DFT results

r2SCAN+rVV10 run on TlTcBr6 (space group C2/m, monoclinic) finished: nearest-neighbour Tc–Br distance = 2.50 Å, nearest-neighbour Tl–Br distance = 2.84 Å
r2SCAN+rVV10 run on BiIn2Se4 (space group P4/nnc) finished: nearest-neighbour In–Se distance = 2.60 Å, nearest-neighbour Bi–Se distance = 2.96 Å
r2SCAN+rVV10 run on Zn3Si4O10(OH)2 (space group P-1, triclinic) finished: nearest-neighbour H–O distance = 0.96 Å, nearest-neighbour Si–O distance = 1.62 Å, nearest-neighbour Zn–O distance = 2.06 Å
r2SCAN+rVV10 run on bismuth diselenide (BiSe2) (space group C2/m, monoclinic) finished: nearest-neighbour spacing d(Se–Se) = 2.37 Å, nearest-neighbour Bi–Se distance = 2.70 Å
r2SCAN+rVV10 run on gallium bismuthide (GaBi) (space group P4/nmm, tetragonal) finished: nearest-neighbour Ga–Bi distance = 2.86 Å
r2SCAN run on CaFeO3 (space group P21/c) finished: nearest-neighbour Fe–O distance = 1.87 Å, nearest-neighbour Ca–O distance = 2.34 Å
r2SCAN+rVV10 run on BaMnSi (space group P4/nmm, tetragonal) finished: nearest-neighbour Mn–Si distance = 2.61 Å, nearest-neighbour Ba–Si distance = 3.34 Å
r2SCAN+rVV10 run on TlP2 (space group P2_1/c, monoclinic) finished: nearest-neighbour spacing d(P–P) = 2.18 Å, nearest-neighbour Tl–P distance = 2.90 Å